Simulation summary

HISS run on arsenic vacancy with an added fluorine atom near the interface of Al2O3 deposited on cation-terminated In0.5Ga0.5As(001), interface 1 (cation-terminated upper (001) face of In0.5Ga0.5As under Al2O3), 2.0 Å into In0.5Ga0.5As (remark: one site in one model; includes a wider rearrangement of the stack; not checked against measurements) finished: Eb(F) at constant q = 0 (vs. free F atom, Eb > 0 means bound) = 4.81 eV, Eb(F) at constant q = -1 (vs. free F atom, Eb > 0 means bound) = 3.87 eV, Eb(F) at constant q = -2 (vs. free F atom, Eb > 0 means bound) = 5.02 eV, energy released on binding a free F atom when EF lies at the top of the In0.5Ga0.5As valence band = 4.60 eV, F binding energy Eb (free-atom reference, positive if bound, EF at In0.5Ga0.5As midgap) = 4.31 eV, Eb vs. free F atom (EF = Ec of In0.5Ga0.5As, > 0 if bound) = 4.72 eV